crystal	symmetry	system	method	remark	result
C₁₀H₁₈Br₂N₄S₂Sn	No. 2	P = 3 GPa	HSE06+D3(BJ)	-	calculated band gap 4.56 eV
LiAuAl₂Se₄	No. 121	-	PET-MAD-S 1.6 (machine-learned potential)	without LO-TO splitting	highest zone-center phonon 407 cm-1